Calculated properties

According to DD-r²SCAN + one-dimensional multiphonon theory with HSE06 coupling, a C self-interstitial adjacent to a Mg substitutional on Si in 4H-carborundum (k-type Si site, M = 0 μB (q = +2), M = 1 μB (q = +1), metastable structure at q = +1) (remark: the same atoms are lower as another defect; such values missed their lab check badly, and real capture can be far faster) has a direct multiphonon hole capture cross-section at 300 K, charge state +1 of 2.7e-19 cm².